Computed values

[r²SCAN] Y-123 (YBa2Cu3O7), shear strain of +1.5% between the [010] and [100] directions: average nearest-neighbour interatomic distance = 2.069 Å, minimum first-shell distance around Cu = 1.851 Å, largest Cu–ligand distance in the first coordination shell = 2.274 Å
[HSEsol] nickel(II) oxide, two-dimensional crystal: largest single-site spin moment (m_max) = 0.000 μ_B